Simulation summary

Calculations on a C atom (bonded to 3 H and C) of intact adsorbed EtCOOH on pristine (-111) facet of m-HfO2 (coverage 0.76 per nm²) with r²SCAN ΔSCF on r²SCAN+rVV10 geometries (remark: not checked against measurements; at best metastable, as a reacted form is lower; a bond of the surface opens) yield a C 1s XPS binding-energy shift relative to C bonded to 3 H and C in propionic acid vapor of -1.10 eV, an initial-state part of the C 1s shift (relative to C bonded to 3 H and C in gaseous EtCOOH) of 0.02 eV and a final-state (screening) part of the C 1s shift (relative to C bonded to 3 H and C in gaseous EtCOOH) of -1.12 eV.
Calculations on a C atom (bonded to 3 H and N; one of 4 alike) of intact adsorbed Mo(NtBu)2(NMe2)2 on F/a-SiO2 at 4.1 F atoms nm⁻² (coverage 0.69 per nm²) with r²SCAN ΔSCF on r²SCAN+rVV10 geometries (remark: not checked against measurements; one small patch, and a learned potential made the glass; the surface is metastable, as it has a lower form) yield a C 1s CLS vs. C bonded to 3 H and N in gaseous Mo(N-t-Bu)2(NMe2)2 of 0.51 eV, an initial-state part of the C 1s shift (relative to C bonded to 3 H and N in gaseous Mo(NtBu)2(NMe2)2) of 1.16 eV and a final-state (screening) part of the C 1s shift (relative to C bonded to 3 H and N in gaseous Mo(NtBu)2(NMe2)2) of -0.65 eV.
Calculations on a C atom (in C5H7O2; bonded to O and 2 C; one of 2 alike) of reacted acetylacetone (enol) (split into C5H7O2 (on Zr) and H (on O)) on pristine (001) facet of m-ZrO2 (coverage 0.93 per nm²) with HSE06 ΔSCF on r²SCAN+rVV10 geometries (remark: not checked against measurements; the surface is metastable, as it has a lower form; other products may be lower; less sure, as electrons probably drifted into a level that the hole pulls down) yield a core-electron binding-energy shift of C 1s relative to C bonded to O and 2 C in Hacac vapour, C–O 1.25 Å, C–C 1.43 to 1.50 Å of 0.16 eV.
Calculations on a C atom (bonded to 3 H and C; one of 2 alike) of intact adsorbed iPrOH on amorphous Al2O3 with 7.2 OH groups/nm² (coverage 0.90 per nm²) with r²SCAN ΔSCF on r²SCAN+rVV10 geometries (remark: not checked against measurements; one small patch, and a learned potential made the glass; the surface is metastable, as it has a lower form) yield a C 1s core-level shift (CLS) relative to C bonded to 3 H and C in gas-phase iPrOH, averaged over 2 such atoms of 0.05 eV, an initial-state part of the C 1s shift (relative to C bonded to 3 H and C in gaseous iPrOH, a mean over 2 such atoms) of 0.94 eV and a final-state (screening) part of the C 1s shift (relative to C bonded to 3 H and C in gaseous iPrOH, a mean over 2 such atoms) of -0.89 eV.